DFT results

According to r²SCAN molecular dynamics, a recoiling Ga atom in GaP in F-43m (bonded to 4 P, 144-atom cell at 0 K, kicked along [-1 0.15 0.55], 46° from pointing at a bonded neighbour, on a line that passes 1.1 Å from the P atom 4.4 Å ahead, one trajectory after a recoil of 27.1 eV) has a PKA displacement at t = 654.74 fs of 6.35 Å and a PKA displacement at t = 978.23 fs of 6.51 Å.

At the rev-vdW-DF2 level, the band of the bend of OH bonded to three Ti (the lower in wavenumber of 2 such; 5 modes per cell) on TiN(111):O (full layer at next-N sites) with H on 1 in 3 O (0.9 nm² cell) (remark: not checked against measurements; an idealized termination) shows an IR band intensity per simulation cell (electric field along the surface normal) of 5.0 km/mol.

According to rev-vdW-DF2, CH$_3$OH coadsorbed with EtCp on Rh(211) (EtCp preadsorbed at 1.7 nm⁻²) (1.78 nm² cell) has a sum of net atomic Bader charges over the adsorbate of -0.01 e, a work function change upon adsorption, ΔΦ of -0.10 eV and an ω$_{max}$ of the adsorbate (harmonic) of 3201 1/cm.

According to ωB97X-D3(BJ), the gas-phase oxidative-addition pathway from Co(CO)$_3$ + CH$_4$ to CoH(CH$_3$)(CO)$_3$ (remark: a species has a lower, rearranged form) has a Hirshfeld partial charge on Co in the reaction product of 0.02 e.

According to RPBE//rev-vdW-DF2, the surface reaction Mo(CH$_2$CHCH$_2$)$_4$_ads → Mo(CH$_2$CHCH$_2$)$_3$(CH$_2$CHCH)_ads + H_ads on Mo(110) with 9.1 × 10¹⁴ cm⁻² of preadsorbed NH (1.75 nm² cell) (remark: the layer has a lower arrangement that the search missed; the layer rearranges into a higher form than its reference, and a lower one may exist; a lower path may have been missed; any barrier to entering the layer is left out) has a saddle-point energy with respect to the gaseous reactant of 2.25 eV.

At the HSE06 hybrid DFT level, an Au–Li defect pair (Au$_{\mathrm{Si}}$–Li$_{\mathrm{i}}$) in elemental silicon-I (charge +1, spin 3/2, about C3v symmetry, nucleus: Si with 4 Si at 2.36 Å, 5.96 Å from the atom with the most spin, mean of 6 alike) (remark: the ground state is unsure; the isotropic part lacks core polarization) shows an A$_{iso}$(²⁹Si) of -5.79 MHz and a silicon-29 dipolar hyperfine coupling constant (A∥ − A$_{iso}$)/2 of -1.55 MHz.

According to PBEsol + Kubo-Greenwood, randomly placed interstitial B atoms in Co in P63/mmc (12.0 per 100 lattice sites, begun with parallel moments, atoms at rest, averaged over directions, two spin channels in parallel) (remark: not checked against measurements; spin mixing could raise it; functionals differ widely on it; from only two cells; many defects may have changed form on relaxing; a cell changed shape, which a film might not allow) has an electrical resistivity in the T → 0 limit of 48.9 μΩ-cm and a residual electrical resistivity normalized by defect concentration of 4.1 μΩ cm per % of sites.

At the ωB97M-V/SMD//B3LYP-D4 level, the second saddle point on the aqueous HO$_2$⁻ oxidation pathway of the Si-Si bond of SiF$_3$-SiH$_3$, a silicon cluster model (3 further explicit waters, etchant at 1 mol/L, multistep oxidation; at this point: Si-O forms and 3 H transfers) shows a Si–Si(leaving group) Wiberg bond index of 0.79, an IAO-derived charge of the silicon center of 1.63 e, a leaving-silicon IAO charge of 0.19 e and a Wiberg bond index of the forming Si–O bond of 0.45.